{"compound": "clean c-TaN(100) with a distorted structure", "system": "Hf atom (bonded to 4 N, and to N of the surface) of intact adsorbed Hf(NEtMe)4, adsorbed at a surface density of 0.65 × 10¹⁴ per cm²", "method": "r2SCAN+rVV10", "remark": "the thin slab distorts; the surface is metastable, as it has a lower form", "shortest bond length Hf-N [Å]": 2.08, "longest bond length Hf-N [Å]": 2.28, "bond length Hf-N (to the surface) [Å]": 2.08, "height above the adsorbate-free surface's top heavy atom [Å]": 2.1}
{"compound": "hydroxylated monoclinic ZrO2 (-111) facet with 4.5 μ-OH groups per nm²", "system": "Hf atom (in C4H13HfN2O; bonded to 2 N and O, and to 2 O of the surface) of the adsorbed product of the step O-Hf(NMe2)3* + H2O → O-Hf(NMe2)2(OH)* + HNMe2 (earlier: Hf(NMe2)4 binds at O-H and loses NMe2 as HNMe2), adsorbed at a surface density of 0.75 × 10¹⁴ per cm²", "method": "r2SCAN+rVV10", "remark": "the product may have lower forms", "shortest bond length Hf-N [Å]": 2.06, "longest bond length Hf-N [Å]": 2.16, "bond length Hf-O [Å]": 2.09, "shortest bond length Hf-O (to the surface) [Å]": 1.89, "longest bond length Hf-O (to the surface) [Å]": 2.17, "height above the adsorbate-free surface's top heavy atom [Å]": 1.1}
{"compound": "(0001) surface of β-Si3N4 with NH2 and NH coverages of 6.0 and 6.0 nm⁻²", "system": "Hf atom (in Cl3H5HfN3Ti; bonded to 3 N, and to 3 N of the surface) of the adsorbed product of the step Hf-N-H* + TiCl4 → Hf-N-TiCl3* + HCl (earlier: HfCl4 binds at N-H and loses Cl as HCl, then NH3 replaces the grafted group's Cl with NH2, releasing HCl (three times)), adsorbed at a surface density of 0.67 × 10¹⁴ per cm²", "method": "r2SCAN+rVV10", "remark": "the product may have lower forms", "shortest bond length Hf-N [Å]": 2.02, "longest bond length Hf-N [Å]": 2.23, "shortest bond length Hf-N (to the surface) [Å]": 2.14, "longest bond length Hf-N (to the surface) [Å]": 2.45, "height above the adsorbate-free surface's top heavy atom [Å]": 0.6}